* gas-phase DEA reaction LaFCl$_{2}$ + e⁻ → LaCl$_{2}$ + F⁻: ωB97M-V//ωB97X-D3(BJ) (remark: not checked against measurements) thermodynamic energy threshold E$_{thr}$ at 0 K 3.54 eV
* Si(111), with one H on each top Si atom, etch step (*Si)Si(OH)3 + H2O(g) → *SiH + Si(OH)4(g) (H2O breaking the last Si-Si back bond; once the site has reacted with 2 H2O), 1.15 nm² cell: HSE06-D3(BJ)//r2SCAN+rVV10 with a ωB97M-V cluster correction (remark: not checked against measurements) adsorption energy of the pre-reaction complex (negative if exothermic) -0.47 eV
* gallium arsenide (F$\bar{4}$3m, No. 216), (111) coherent twin boundary, rotational twin, ε$_{xx}$ = ε$_{yy}$ = +2% (x, y in the twin plane): r2SCAN (remark: not checked against measurements) planar fault energy 32.6 mJ/m²
* gas-phase dissociative electron attachment e⁻ + GaCl2(NMe3) → GaCl(NMe3) + Cl⁻: PBE0-D3(BJ)//ωB97X-D3(BJ) (remark: not checked against measurements) thermodynamic energy threshold E$_{thr}$ at 0 K -0.81 eV
* B$_{2}$H$_{6}$ on unpassivated, bare Cu(111), undissociated, 1.14 molecules/nm²: rev-vdW-DF2 (remark: the same calculation in r2SCAN+rVV10 missed its lab check) energy of adsorption, negative when adsorption is favorable -0.21 eV
* gas-phase reaction SiHCl$_{3}$ + HCOOH → SiHCl$_{2}$OCHO + HCl: r2SCAN-D4//ωB97X-D3(BJ) (remark: the same calculation in ωB97M-V missed its lab check on activation energies) activation enthalpy at 298 K relative to the separated reactants on the singlet surface 55.8 kJ mol⁻¹
* a-HfO$_{2}$ (6.7 OH/nm²), full inhibitor layer of pyridine (bound by pyridine → pyridine*), lateral cell area 1.19 nm², 1.7 molecules per square nanometre: transition-state theory on r2SCAN+rVV10 (remark: this method missed its lab check on layers' densities and losses; one more molecule would fit; one patch of a glass that a learned potential made; this layer may not form) log10 k$_{des}$ (k$_{des}$ in s⁻¹) for desorption of the intact molecule at 150 °C 7.7, log10 k$_{des}$ (k$_{des}$ in s⁻¹) for desorption of the intact molecule at 250 °C 9.5, log10 k$_{des}$ (k$_{des}$ in s⁻¹) for desorption of the intact molecule at 350 °C 10.7, log10 k$_{des}$ (k$_{des}$ in s⁻¹) for desorption of the intact molecule at 450 °C 11.5
* iridium (111) substrate carrying an adsorbed layer of atomic carbon, simulation cell of 1.03 nm² in the surface plane: rev-vdW-DF2 average formation energy per adsorbate with respect to CH$_{4}$ and H$_{2}$ gases, 11.6 adsorbates/nm² 2.55 eV, average formation energy per adsorbate with respect to CH$_{4}$ and H$_{2}$ gases, 12.6 adsorbates/nm² 2.70 eV